First-principles data

crystal & case & theory & remark & ⟨d⟩ of the stretching bonds [Å] \\
\hline
(101) surface of α-cristobalite SiO2 with 4.9 Q³ silanols/nm² & band of the symmetric C-H stretch of CH3 bonded to C (one mode per cell) at the reacting site after the step O-MoCl4* + AlEt3 → O-MoEtCl3* + AlEt2Cl (earlier: MoCl5 binds at O-H and loses Cl as HCl), 1.6 nm² supercell & rev-vdW-DF2 & the product may have lower forms & 1.103 \\
β-Si3N4(0001) functionalized with NH2 at 6.0/nm² and NH at 6.0/nm² & band of the Hf-N stretch of NH2 bonded to Hf (mixed with the rock of NH2 bonded to Hf and Si; one mode per cell) at the reacting site after the step N-HfCl3* + NH3 → N-HfCl2(NH2)* + HCl (earlier: HfCl4 binds at N-H and loses Cl as HCl), 1.5 nm² supercell & PBEsol & the product may have lower forms & 2.118 \\